crystal; space group; case; theory; remark; result
InGa7Sb8; R3m; -; r2SCAN; -; atomic volume 30 Å3/atom
TiHf3S5Se3; P3m1; -; optB86b-vdW; doubtful: the gap is so narrow that the bands may be crossed or inverted; calculated band gap 0.1 eV
CuSiAsTe; R3m; -; HSE06; -; "density of states within about 0.2 eV of the Fermi energy 0.157 states/eV per atom; ⟨vF⟩ 4.199 10⁵ m/s"
HfFe5; F-43m; at 5 GPa; PBEsol; -; magnetization M 1.6 μB per atom
NaLuAs2O7; C2; -; SevenNet-l3i5 (machine-learned potential); without LO-TO splitting; ω_max(Γ) 873 cm^-1
LaCdSi; Cmcm; -; r²SCAN-L; -; atomic volume 25 Å3/atom
ZrTe; P-6m2; -; TM; -; density of states within about 0.2 eV of the Fermi energy 0.143 states/eV per atom
Zr6ScGa2O3; C2/m; -; PBEsol; -; incompressibility 122 GPa